InAl2 (space group I4/mmm)
functional: PET-OMAD-S (machine-learned potential)
formation energy: 0.13 eV/atom

V2Se5 (space group I4/mmm)
functional: PET-MAD-S 1.6 (machine-learned potential)
remark: without LO-TO splitting
ω_max(Γ): 291 cm-1

orthorhombic NiAl7 (space group Cmmm, no. 65)
functional: DFT (PBE)
V/N: 15.5 A^3/atom

In10P8SbAs (space group Pm)
functional: DFT-LDA
remark: doubtful: it includes the strain energy of another functional's geometry
formation energy: -0.16 eV/atom